Calculated properties

1. MgTiO₃ (magnesium metatitanate) (P1̄, no. 2), calculated at 300 K: r²SCAN frequency below which heat is carried (50%) 70 cm-1, frequency below which heat is carried (90%) 201 cm-1
2. CuAl₂O₄ (copper(II) aluminate) (Cm, no. 8), calculated at 300 K: r²SCAN frequency below which heat is carried (50%) 71 cm-1, frequency below which heat is carried (90%) 270 cm-1
3. BPS4 (I222), at 600 K: r2SCAN+rVV10 frequency below which heat is carried (50%) 166 cm-1, frequency below which heat is carried (90%) 288 cm-1
4. Ba4SiP4 (P-43n), at 300 K: r2SCAN+rVV10 frequency below which heat is carried (50%) 29 cm-1, frequency below which heat is carried (90%) 47 cm-1
5. Rb4LaCe3S8 (R-3m), at 600 K: r2SCAN+rVV10 frequency below which heat is carried (50%) 48 cm-1, frequency below which heat is carried (90%) 99 cm-1
6. Sr3(BO3)As (P63/mmc), at 600 K: r²SCAN frequency below which heat is carried (50%) 58 cm-1, frequency below which heat is carried (90%) 183 cm-1
7. La₂Ta₂O₇F₂ (C2/m, no. 12), calculated at 600 K: r²SCAN frequency below which heat is carried (50%) 67 cm-1, frequency below which heat is carried (90%) 334 cm-1
8. chalcopyrite zinc tin nitride, calculated at 300 K: r²SCAN frequency below which heat is carried (50%) 71 cm-1, frequency below which heat is carried (90%) 168 cm-1
9. hexagonal InGaO₃, calculated at 300 K: r²SCAN frequency below which heat is carried (50%) 65 cm-1, frequency below which heat is carried (90%) 194 cm-1
10. Ga₂GeO₅ (Pnnm, no. 58), calculated at 300 K: r²SCAN frequency below which heat is carried (50%) 73 cm-1, frequency below which heat is carried (90%) 277 cm-1
11. KY₂CuS₄ (Cmcm, no. 63), calculated at 300 K: r²SCAN frequency below which heat is carried (50%) 51 cm-1, frequency below which heat is carried (90%) 114 cm-1
12. ZnGaAlS4 (I-4), at 600 K: r²SCAN frequency below which heat is carried (50%) 47 cm-1, frequency below which heat is carried (90%) 83 cm-1